First-principles data

Within harmonic transition-state theory on optB88-vdW//rev-vdW-DF2, *NH3 → *NH2 + *H on Al3Ta(110) (Al-terminated) (remark: the same calculation in rev-vdW-DF2 missed its lab check on barriers; a lower minimum than the products' lies just after the saddle) is found to have a log10 of the backward rate constant in s⁻¹ (300 °C, per site at unit coverages) of 0.6.
the dissociation step *CH3CCHCCH2 → *CH3CCH + *CH2C on the (110) facet of RhAl terminated by both Al and Rh was studied in harmonic transition-state theory on optB88-vdW//rev-vdW-DF2 (remark: the same calculation in rev-vdW-DF2 missed its lab check on barriers; the barrier may be too low, as DFT didn't follow the whole path), where its log10 of the forward rate constant in s⁻¹ (200 °C) equals 0.4, its log10 of the forward rate constant in s⁻¹ (300 °C) equals 2.8, its log10 of the forward rate constant in s⁻¹ (400 °C) equals 4.4 and its log10 of the backward rate constant in s⁻¹ (300 °C, per site at unit coverages) equals 3.9.
Within r²SCAN+rVV10, the reaction Nb-O + H2O → Nb-OH + H-O of one molecule with one Nb-O bond in glassy Nb2O5 (in the final state of the reaction at Nb in 6-fold O coordination, cleaving a typical 2 Å bond to O that linked 2 Nb at an angle of 163°) (remark: a learned potential made the glass; other bonds change too; the attacked bond doesn't fully break) is found to have a distance from the attacked Nb to the leaving O of 2.18 Å, a distance from the attacked Nb to the molecule's O of 2.19 Å, a distance from the molecule's O to the transferred H of 2.33 Å and a distance from the leaving O to the transferred H of 0.97 Å.
One H2 molecule in silicon oxycarbide (amorphous, 9 at% C, 0 at% H, model formula Si42C10O64) (at one supercell's bottleneck, ringed by 9 Si and 9 O atoms and centred 2.41 Å from the nearest atom of the empty host, with a closest H–O contact of 2.11 Å) was studied in r²SCAN on r²SCAN+rVV10 geometries (remark: not checked against measurements; the glass is a bond-switching model), where its barrier to permeation (highest point of the easiest path through the glass, relative to the free gas) equals 0.19 eV and its barrier to diffusion (highest point of the easiest path through the glass, relative to the lowest site) equals 0.24 eV.
A surface O atom (bonded to 3 Sn, and to Hf of the adsorbate; 1.3 Å below the adsorbate-free surface's top heavy atom) beside the adsorbed product of the step HfCl4 → HfCl3* + Cl* on clean rutile SnO2(110) surface (θ = 0.78 nm⁻²) was studied in r²SCAN+rVV10 (remark: the product may have lower forms), where its shortest bond length O-Sn equals 2.12 Å, its longest bond length O-Sn equals 2.15 Å and its bond length O-Hf (to the adsorbate) equals 2.41 Å.
Within ωB97M-V//r²SCAN+rVV10 with a CCSD(T) cluster correction, the etch step (*O)2(*S)SiF + H(g) → (*O)(*S)SiF• + *OH (H• breaking the Si-O back bond, from the O side; S in place of one of the site's O neighbours) on hydroxylated α-cristobalite SiO2(101) with 4.9 single silanols per nm² (1.63 nm^2 surface supercell) (remark: this method missed its lab check on barriers; a lower path may exist; semilocal DFT tends to lower or remove radicals' barriers) is found to have an activation barrier (from the adsorbed state) of 1.89 eV, a transition-state energy (relative to the separated reactants) of 1.88 eV, a reverse barrier of 0.92 eV and an overall barrier (largest rise from any state to a later one) of 1.89 eV.
An In atom (neighbours O at 2.08, 2.18, 2.22 and 2.24 Å; H at 1.80 Å; nearest metal Zn at 3.00 Å; 1.8 Å from the defect) at an O vacancy holding two H (charge 0; as two H on metals; the missing O was bonded to 2 In and 1 Zn; nearest metals Zn at 1.9 Å, In at 2.0 Å, In at 2.1 Å, In at 3.1 Å and In at 3.4 Å) in amorphous oxide of In and Zn in the atomic ratio 1:1 was studied in DFT-r2SCAN (remark: such values missed their lab check, which had only other elements; a learned potential made the glass; includes a lasting rearrangement of the glass), where its quadrupole coupling C_Q of ¹¹⁵In equals -227 MHz and its field-gradient asymmetry η equals 0.17.
Within r²SCAN+rVV10, Me2AlCl on bare TiN(100) (molecular adsorption, coverage 0.86 nm⁻²) is found to have a net Bader charge on the adsorbate of 0.01 e and a work function change on adsorption of 0.50 eV.
Within PBEsol + non-self-consistent spin-orbit coupling, a freestanding [100]-oriented nanowire, 1.01 nm in diameter, of Pt (Fm-3m, cubic) (21 atoms per unit cell) is found to have a density of states at the Fermi level of 1.27 states/(eV atom).
Within r²SCAN+rVV10, the reaction BH3(g) → BH2* + H* (dissociative adsorption) at the two atoms of one dimer (bare Si and bare Si) on otherwise Br-terminated Si(001)-(2×1) (periodic surface cell, 2.36 nm²) (remark: this method missed its lab check on barriers; a higher saddle may lie on the way; the saddle covers only a later part of the step) is found to have an activation barrier (from the start of the path) of 0.04 eV, a transition-state energy (relative to the separated reactants) of -2.27 eV and a reverse barrier of 0.05 eV.
a shorted capacitor of polar (Pca21) Hf0.5Zr0.5O2 (001) between Ir(001) electrodes (8 cation planes thick, ordered alloy, fcc Ir strained to fit the film, abrupt single-domain model, polarization counted from cubic fluorite, at the interface that the polarization points toward) was studied in r²SCAN+rVV10 (remark: not checked against measurements; the electrode is strained by up to 7.4%; an electrode reconstructed), where its areal density of contacts from the film's Hf to the electrode's Ir equals 15.1 per nm², its shortest length of contacts from the film's Hf to the electrode's Ir equals 2.92 Å and its mean length of contacts from the film's Hf to the electrode's Ir equals 3.03 Å.
Within r²SCAN ΔSCF on r²SCAN+rVV10 geometries, an O atom (bonded to C and Si, and to Hf of the surface; one of 2 alike) of intact adsorbed Si(OEt)4 on a-HfO2 with OH coverage of 6.7 nm⁻² (θ = 0.84 nm⁻²) (remark: not checked against measurements; one small patch, and a learned potential made the glass; a bond of the surface opens) is found to have a core-level O 1s binding-energy shift (relative to O bonded to C and Si in gaseous Si(OEt)4) of -0.29 eV, an initial-state part of the O 1s shift (relative to O bonded to C and Si in gaseous Si(OEt)4) of 1.12 eV and a final-state (screening) part of the O 1s shift (relative to O bonded to C and Si in gaseous Si(OEt)4) of -1.41 eV.
Within PBE0-D3(BJ)//ωB97X-D3(BJ), the gas-phase ion-pair formation e⁻ + HfMe(NMe2) → HfMe⁺ + NMe2⁻ + e⁻ (remark: not checked against measurements; the spin-orbit correction may lower a closed shell slightly too much) is found to have a thermochemical threshold energy at 0 K of 9.83 eV.
Within DFT-r2SCAN, Cl substituting for Si at the coincidence interface of C54 TiSi2(001) with Ti-terminated TiN(111) (substituting on the most compressed Si site, one solute atom per 1.38 nm², matched at 7:19 surface cells, rotated by 4.2°, TiN strained by -3.1% and -3.6%, with a the shortest axis and c the longest) (remark: not checked against measurements; an idealized interface, with no sites tried inside the TiN; may not be fully relaxed; the host has moments that may be an artifact; the interface was relaxed in a higher electronic state) is found to have a segregation energy from a substitutional site in bulk TiSi2 (negative if bound) of -0.49 eV.
the isolated neutral Y–Au diatomic system (ΔE = E_pair − ΣE_atom, lowest electronic state identified) was studied in scalar-relativistic PBE0 (remark: not checked against measurements), where its interaction energy (0.35 Å apart) equals 10399.9 eV, its interaction energy (0.4 Å apart) equals 7163.2 eV, its interaction energy (0.45 Å apart) equals 5022.5 eV, its interaction energy (0.5 Å apart) equals 3563.9 eV, its interaction energy (0.6 Å apart) equals 1925.7 eV and its interaction energy (0.7 Å apart) equals 1121.0 eV.
Within LAK on r²SCAN geometries, an O atom (bonded to 3 Ga at 1.86 to 1.95 Å) in non-crystalline Ga2O3 (sample 3, generated by quenching, no defect introduced) (remark: such values missed their lab check; a learned potential made the glass) is found to have a quadrupole coupling C_Q of ¹⁷O of 4.74 MHz.
Within rev-vdW-DF2, the reaction SiCl2CH2CHCH2* → SiClCH2CHCH2* + Cl* on Co/Si-terminated CoSi(100) (remark: not checked against measurements) is found to have a reaction energy (each species adsorbed separately) of -0.04 eV.
Within DFT-r2SCAN, an O atom (bonded to 4 Zn; 3.56 Å from the defect) at an O vacancy (charge 0; the missing O was bonded to 2 In and 2 Zn; nearest metals Zn at 1.7 Å, In at 1.8 Å, In at 2.1 Å, Zn at 2.9 Å and Zn at 3.5 Å) in amorphous In-Zn oxide (In:Zn = 1:2) (remark: such values missed their lab check; a learned potential made the glass; it may ionize in a larger cell) is found to have a quadrupole coupling C_Q of ¹⁷O of -0.74 MHz and a field-gradient asymmetry η of 0.54.
polar orthorhombic (Pca21) HfO2 with Gd on 6.25% of the cation sites and compensating vacancies on 1.56% of the O sites ((111) film at 0% biaxial strain, one quasi-random Hf30Gd2O63 cell, single domain, axis 1 the long one and 3 along the polarization as counted from fluorite) was studied in DFT-PBEsol (remark: not checked against measurements), where its elastic constant C11 equals 367 GPa, its elastic constant C22 equals 377 GPa, its elastic constant C33 equals 373 GPa, its elastic constant C23 equals 126 GPa, its elastic constant C13 equals 116 GPa and its elastic constant C12 equals 147 GPa.
The silicon-germanium pair (Si_In–Ge_In) in bixbyite In2O3 (Ia-3, cubic) (q = +2, 6-fold coordinated In site, host In–O bond lengths 2.13–2.23 Å) was studied in DFT-r2SCAN, where its Bader charge of O (one atom 1.3 Å from the defect's centre) equals -1.49 e, its Bader charge of O (one atom 1.5 Å from the defect's centre) equals -1.28 e, its Bader charge of O (one atom 2.3 Å from the defect's centre) equals -1.50 e, its Bader charge of O (one atom 2.5 Å from the defect's centre) equals -1.50 e, its Bader charge of O (one atom 2.6 Å from the defect's centre) equals -1.29 e and its Bader charge of O (one atom 2.7 Å from the defect's centre) equals -1.28 e.
Within ωB97M-V//ωB97X-D3(BJ), gaseous BH(NH2) (name: amidohydridoboron) is found to have a change in the cation's energy on relaxing from the neutral's geometry of -1.14 eV.
coherently strained Co on Cu(100) was studied in RPBE (remark: the same calculation in r2SCAN+rVV10 missed its lab check on wetting), where its energy per atom to add monolayer 1 from the unstrained bulk metal (negative if it wets) equals 0.68 eV, its energy per atom to add monolayer 2 from the unstrained bulk metal equals -0.12 eV, its energy per atom to add monolayer 3 from the unstrained bulk metal equals 0.08 eV, its change in surface energy from the first monolayer, against the bulk metal equals 1.63 J/m², its binding energy per atom of the first monolayer against free atoms (positive if bound) equals 3.67 eV and its energy per atom to bury the first monolayer under the substrate's top layer equals -0.30 eV.
Within RPBE on rescaled r²SCAN geometries, a freestanding [100]-oriented nanowire, 1.56 nm in diameter, of Au (Fm-3m, cubic) (45 atoms per unit cell) (remark: this method missed its lab check on elements' work functions) is found to have a work function of 4.85 eV.
Within DFT-PBEsol, B dopant in an interstitial position at the Σ5 [001](210) symmetric tilt grain boundary in RuAl of CsCl type (areal solute density 1/1.19 nm⁻²) (remark: not checked against measurements) is found to have a Rice-Wang change in the work of separation per solute atom (negative if embrittling) (solute at its most stable site on either fracture surface) of -0.10 eV.